DFT results

Within DFT (PBEsol), Ca2Co4Ge3P [P4mm] is found to have a bulk modulus of 106 GPa.
Rb4V2O7 [C2/m] was studied in r2SCAN+U with independent particles and r2SCAN+U's gap, where absorption reaches 1 per μm (remark: by direct transitions alone, 0.04 eV above the indirect gap), where its photon energy at which absorption reaches 1 per μm equals 3.98 eV.
Rh2In2Sn [P-3m1] was studied in G₀W₀@r2SCAN, where its lifetime of electrons at 2 eV by G0W0 equals 12.5 fs, its inelastic mean free path of electrons at 2 eV by G0W0 equals 8.1 nm, its inelastic mean free path of electrons at 5 eV by G0W0 equals 2.83 nm, its lifetime of holes at 2 eV by G0W0 equals 5.4 fs and its inelastic mean free path of holes at 2 eV by G0W0 equals 1.1 nm.
Within r2SCAN+rVV10, HgTeI [C2/m] is found to have a lowest optical vibration at Γ of 21 cm⁻¹ and a highest vibration at Γ, with the longitudinal shift of 170 cm⁻¹.
brownmillerite-type Ca2Al2O5 was studied in the Bethe-Salpeter equation for an X-ray absorption spectrum (on r2SCAN's bands) (remark: at one of O's 3 sites), where its cross-section at the first peak of the O K edge by the Bethe-Salpeter equation equals 1.75 Mb.
Within Meep, on r2SCAN, Fe2Si [P-3m1] is found to have a contrast of the mask's dense lines of 98.4 % and a mask's difference in best focus between two pitches of 5.7 nm.
CuV5O12 [C2] was studied in r2SCAN+U, from the elastic constants, where its longitudinal sound speed of a polycrystal equals 5.70 km/s, its shear sound speed of a polycrystal equals 3.04 km/s and its Debye temperature from the elastic constants equals 425 K.
SrRh2As2 [I4/mmm] was studied in r2SCAN meta-GGA, where its volume equals 19.9 Å³/atom.